1. hafnium cobalt arsenide Hf5Co9As7 [Amm2]: GGA-PBE calculated gap between filled and empty bands at the mesh's k-points, which can be wider than the band gap (0 if under 0.1 eV) 0.00 eV
2. rubidium iron fluoride Rb3Fe2F9 [P6_3/mmc]: r²SCAN calculated gap between filled and empty bands at the mesh's k-points, which can be wider than the band gap (0 if under 0.1 eV) 2.80 eV
3. cobalt nickel titanium arsenide CoNi2Ti2As4 [Cmce]: GGA-PBE calculated gap between filled and empty bands at the mesh's k-points, which can be wider than the band gap (0 if under 0.1 eV) 0.00 eV
4. VLi2OF4 [Cmcm]: PBE+U calculated gap between filled and empty bands at the mesh's k-points, which can be wider than the band gap (0 if under 0.1 eV) 1.69 eV
5. lithium calcium vanadium fluoride Li2CaVF8 [I-4]: r²SCAN calculated gap between filled and empty bands at the mesh's k-points, which can be wider than the band gap (0 if under 0.1 eV) 1.24 eV
6. barium yttrium manganese oxide Ba2YMn4O8 [Cmmm]: r²SCAN calculated gap between filled and empty bands at the mesh's k-points, which can be wider than the band gap (0 if under 0.1 eV) 0.00 eV
7. manganese niobium oxide MnNb2O7 [Cm]: r²SCAN calculated gap between filled and empty bands at the mesh's k-points, which can be wider than the band gap (0 if under 0.1 eV) 0.00 eV
8. manganese nickel antimonide Mn4NiSb2 [I4/mcm]: GGA-PBE calculated gap between filled and empty bands at the mesh's k-points, which can be wider than the band gap (0 if under 0.1 eV) 0.00 eV